With LAK on r2SCAN geometries, we obtain for the metal with the most spin at an O vacancy holding one H (charge 0; with one electron trapped on metals) in In-Ga-Zn oxide (amorphous, 10:1:1 metal atomic ratio) (remark: not checked against measurements; a learned potential made the glass; the isotropic part lacks core polarization; such forms are almost never the stable ones; most sites may ionize in a larger cell; some sites have a separate and much higher structure than the next lower charge's) an isotropic ¹¹⁵In hfcc, mean across 6 sites where it is In of 4816 MHz, an isotropic part of the ¹¹⁵In hyperfine tensor (lowest across 6 sites where the atom concerned is In) of 1823 MHz, an A_iso(¹¹⁵In) (max. of 6 sites where that metal is In) of 7065 MHz and a ¹¹⁵In isotropic hyperfine constant a_iso, 1σ over 6 sites where that metal is In of 2058 MHz.

Calculations on an In atom (neighbours O at 2.06, 2.09, 2.13, 2.15 and 2.42 Å; nearest metal In at 3.15 Å; 2.48 Å from the defect) at an O vacancy with one H 3.6 Å away (charge 0; as H on metal; the missing O was bonded to 4 In; the metals nearest to the vacant site are In at 2.0 Å, In at 2.2 Å, In at 2.4 Å, In at 2.5 Å and In at 3.5 Å) in a-InZnO (In:Zn = 5:1) with LAK on r2SCAN geometries (remark: not checked against measurements; a learned potential made the glass; it may ionize in a larger cell; the isotropic part lacks core polarization; this form is never the stable one in HSE06) yield a ¹¹⁵In Fermi contact hyperfine coupling of 143 MHz, a ¹¹⁵In hyperfine interaction along the principal axis of weakest coupling of 140 MHz, a principal hyperfine parameter Aii of ¹¹⁵In (second largest in magnitude) of 142 MHz and a principal ¹¹⁵In hyperfine coupling constant of greatest magnitude of 147 MHz.

With HSE06 on r2SCAN geometries, we obtain for the metal with the most spin at an O vacancy holding one H (charge 0; with one electron trapped on metals) in a-InZnO (In:Zn = 1:1) (remark: not checked against measurements; a learned potential made the glass; this method's Ga and In couplings were 30 to 70% too small in two measured radicals; the isotropic part lacks core polarization; such forms are almost never the stable ones; most sites may ionize in a larger cell; some sites have a separate and much higher structure than the next lower charge's) an isotropic ¹¹⁵In hfcc, mean across 5 sites where it is In of 3620 MHz, an isotropic part of the ¹¹⁵In hyperfine tensor (lowest across 5 sites where the atom concerned is In) of 2131 MHz, an A_iso(¹¹⁵In) (max. of 5 sites where that metal is In) of 7496 MHz and a ¹¹⁵In isotropic hyperfine constant a_iso, 1σ over 5 sites where that metal is In of 2211 MHz.

With HSE06 on r2SCAN geometries, we obtain for an In atom (neighbours O at 2.14, 2.15, 2.18, 2.25 and 2.31 Å; nearest metal Ga at 3.13 Å; 2.06 Å from the defect) at an O vacancy with one H 2.1 Å away (charge 0; as H on metal; the missing O was bonded to 2 In and 1 Zn; the metals nearest to the vacant site are In at 2.1 Å, In at 2.1 Å, Zn at 2.4 Å, Zn at 3.6 Å and Zn at 3.6 Å) in amorphous InGaZnO4 with a low mass density of 5.53 g cm⁻³ (remark: not checked against measurements; a learned potential made the glass; the structure isn't a minimum in HSE06; it may ionize in a larger cell; this method's Ga and In couplings were 30 to 70% too small in two measured radicals; the isotropic part lacks core polarization; this form is never the stable one in HSE06) a ¹¹⁵In Fermi contact hyperfine coupling of 1444 MHz, a ¹¹⁵In hyperfine interaction along the principal axis of weakest coupling of 1406 MHz, a principal hyperfine parameter Aii of ¹¹⁵In (second largest in magnitude) of 1408 MHz and a principal ¹¹⁵In hyperfine coupling constant of greatest magnitude of 1517 MHz.

With LAK on r2SCAN geometries, we obtain for an In atom (neighbours O at 2.04, 2.10, 2.13, 2.16 and 2.23 Å; nearest metal In at 3.04 Å; 4.28 Å from the defect) at an O vacancy (charge +1; the missing O was bonded to 2 In, 1 Ga and 1 Zn; nearest metals Ga at 2.2 Å, Zn at 2.2 Å, In at 2.4 Å, In at 2.7 Å and In at 3.2 Å) in In-Ga-Zn oxide (amorphous, 2:1:1 metal atomic ratio) (remark: not checked against measurements; a learned potential made the glass; the isotropic part lacks core polarization; this form is never the stable one in HSE06) a ¹¹⁵In Fermi contact hyperfine coupling of 38.6 MHz, a ¹¹⁵In hyperfine interaction along the principal axis of weakest coupling of 37.8 MHz, a principal hyperfine parameter Aii of ¹¹⁵In (second largest in magnitude) of 38.0 MHz and a principal ¹¹⁵In hyperfine coupling constant of greatest magnitude of 40.0 MHz.

With HSE06 on r2SCAN geometries, we obtain for an In atom (neighbours O at 2.07, 2.07, 2.16, 2.18 and 2.26 Å; nearest metal Ga at 2.89 Å; 5.34 Å from the defect) at an O vacancy holding one H (charge 0; as H on metal; the missing O was bonded to 2 Ga and 1 Zn; nearest metals Ga at 2.0 Å, Zn at 2.0 Å, Ga at 2.1 Å, Ga at 3.4 Å and Zn at 3.9 Å) in In-Ga-Zn oxide (amorphous, 1:3:2 metal atomic ratio) (remark: not checked against measurements; a learned potential made the glass; this method's Ga and In couplings were 30 to 70% too small in two measured radicals; the isotropic part lacks core polarization; this form is never the stable one in HSE06) a ¹¹⁵In Fermi contact hyperfine coupling of 65.0 MHz, a ¹¹⁵In hyperfine interaction along the principal axis of weakest coupling of 63.6 MHz, a principal hyperfine parameter Aii of ¹¹⁵In (second largest in magnitude) of 64.3 MHz and a principal ¹¹⁵In hyperfine coupling constant of greatest magnitude of 67.1 MHz.

With HSE06 on r2SCAN geometries, we obtain for an In atom (neighbours O at 2.00, 2.05, 2.12, 2.13 and 2.56 Å; nearest metal Ga at 3.17 Å; 4.63 Å from the defect) at an O vacancy (charge +1; the missing O was bonded to 3 Ga; nearest metals Ga at 1.8 Å, Ga at 2.1 Å, Ga at 3.0 Å, Zn at 3.1 Å and Ga at 3.5 Å) in In-Ga-Zn oxide (amorphous, 1:4:1 metal atomic ratio) (remark: not checked against measurements; a learned potential made the glass; this method's Ga and In couplings were 30 to 70% too small in two measured radicals; the isotropic part lacks core polarization; this form is never the stable one in HSE06) a ¹¹⁵In Fermi contact hyperfine coupling of 185 MHz, a ¹¹⁵In hyperfine interaction along the principal axis of weakest coupling of 183 MHz, a principal hyperfine parameter Aii of ¹¹⁵In (second largest in magnitude) of 183 MHz and a principal ¹¹⁵In hyperfine coupling constant of greatest magnitude of 190 MHz.